Computed values

With DFT-HSE06, we obtain for Ga on Si's site next to interstitial C in 4H-SiC (P63mc) (4H polytype, charge 0, spin 1/2, on the quasi-cubic site of Si, about Cs symmetry, nucleus: C with 4 Si at 1.86 to 1.90 Å, 3.02 Å from the atom with the most spin, mean of 2 alike) a smallest-magnitude principal component of the carbon-13 HFC tensor of 9.46 MHz, a ¹³C hyperfine tensor eigenvalue with the second-largest absolute value of 9.55 MHz, a largest-magnitude principal component of the carbon-13 HFC tensor of 15.2 MHz and a core-polarization contribution to the ¹³C isotropic hyperfine coupling constant of -1.57 MHz.
With DFT-HSE06, we obtain for Mo at a substitutional site (Mo_C) in cubic carbon (C) (Fd-3m) (charge +1, spin 1/2, about C2v symmetry, nucleus: C with 4 C at 1.54 to 1.56 Å, 2.94 Å from the atom with the most spin, mean of 4 alike) a smallest-magnitude principal component of the carbon-13 HFC tensor of 0.00 MHz, a ¹³C hyperfine tensor eigenvalue with the second-largest absolute value of 0.20 MHz, a largest-magnitude principal component of the carbon-13 HFC tensor of 2.44 MHz and a core-polarization contribution to the ¹³C isotropic hyperfine coupling constant of 0.06 MHz.